DFT results

Si(100)-(2×1), with one F on each dimer atom, etch step (*Si)2(*SiF)SiF + HF(g) → (*Si)2SiF2 + *SiHF (HF breaking the Si-Si dimer bond; doped with P; P in place of a subsurface Si, two bonds from the site), 1.18 nm² cell by r2SCAN+rVV10 (remark: a state is metallic, and so sensitive to the k-mesh) → Δμ_⊥ per cell (initial surface → TS, outward positive) 0.17 e Å, Hirshfeld charge on the reacting F atom at the transition state -0.05 e, Hirshfeld charge on the reacting H atom at the transition state 0.12 e
(100)-oriented Si0.5Ge0.5 with a 2×1 surface whose dimer atoms each carry one H, etch step H(g) → H (on the site's neighbour Si), with none of the surface's bonds parted (the first reaction of H• near the Si-Si back bond of (*Si)2SiH2; once the site has reacted with 1 H2), at a site with one Si that starts bonded to Si at 2.35, Si at 2.36, Si at 2.39 and Ge at 2.41 Å, 1.22 nm² cell by r2SCAN+rVV10 (remark: one random arrangement of the alloy) → Δμ_⊥ per cell (initial surface → adsorbed products, outward positive) -0.05 e Å